First-principles data

| Formula | Space group | Method | V/N [Å^3/atom] |
|---|---|---|---|
| Hf2PdAl3 | R-3m | OFR2 | 16.6 |